Computed values

DFT-r2SCAN predicts that Ta6Ag3Au (Amm2) has a polycrystalline transverse sound velocity of 2.152 km/s and a Debye temperature from elastic constants of 276.6 K.

DFT-PBEsol gives hexagonal Y6MnAs2(10-10) (P-62m, hexagonal) (13.5 Å film) an E_surf of 0.92 J/m^2.

DFT-PBEsol predicts that YScTaNbO8 (P2) has an effective mass of electrons of 2.14 m₀.

DFT-PBEsol gives neutral antisite radium on the cadmium sublattice in tetragonal RaCdSbF (P4/nmm, tetragonal) (32-atom cell, from the pure elements) (remark: doubtful) an E_form of 1.00 eV.

DFT-HSE06 gives CaNi3CuB (P6/mmm) a DOS near E_F (about ±0.4 eV) of 0.239 states/eV per atom.

vdW-DF-cx predicts that orthorhombic ZnGeN2(010) (Pna2_1, orthorhombic) (12.8 Å film) has a VBM depth below vacuum of 5.92 eV.

DFT-PBEsol gives hexagonal FrZnAs (P-6m2, hexagonal) a Hill shear modulus of 20.76 GPa, an aggregate Young's modulus Y (VRH) of 51.52 GPa, an elastic stiffness coefficient c11 of 82.81 GPa, an elastic stiffness coefficient c12 of 27.21 GPa, an elastic stiffness coefficient c13 of 9.11 GPa and an elastic stiffness coefficient c33 of 53.90 GPa.

DFT-PBEsol gives phosphorus incorporated on the silicon sublattice (site 2 of 4) in monoclinic Sn2Si2Ge3 (Cm, monoclinic) (1 in 12) (remark: doubtful) a substitution energy of 0.08 eV.